Computed values

At the optB86b-vdW level, CsLiI$_2$ [P4/nmm, #129] shows a formation energy of -1.7 eV per atom.
According to r2SCAN, Hf$_4$NiCu [P4/mmm, #123] has a formation energy of -0.2 eV per atom.
At the optB88-vdW level, ZrAuIn [P6$_3$mc, #186] (remark: doubtful: it includes the strain energy of another functional's geometry) shows a formation energy of -0.4 eV per atom.
According to LDA, AgZnGaAl$_2$ [I4mm, #107] (remark: doubtful: it includes the strain energy of another functional's geometry) has a formation energy of 0.1 eV per atom.